| Formula | System | Theory | Remark | Transition-state energy (relative to the separated reactants) [eV] | Activation barrier (from the adsorbed state) [eV] | Shift of the transition-state energy by the inhibitor (inhibited less uninhibited surface, each at its best site) [eV] | Reaction energy (from the separated reactants to the adsorbed products) [eV] |
|---|---|---|---|---|---|---|---|
| amorphous SiO2 with 4.1 OH/nm² | reaction O-H* + Ru(cymene)(chd) → O-Ru(cymene)(chd·H)* (Ru(cymene)(chd) = (1,3-cyclohexadiene)(p-cymene)ruthenium) at a full inhibitor layer of (dimethylamino)trimethylsilane (bound by SiMe3(NMe2) + H* → SiC3H9* + C2H7N; 2.8 per nm²), simulation cell cross-section 1.45 nm² | optB88-vdW//r²SCAN+rVV10 | not checked against measurements; a spectator ligand has slipped on or left its metal; one patch of a glass that a learned potential made; the slab has a lower form | 1.94 | 2.93 | 2.93 | 1.05 |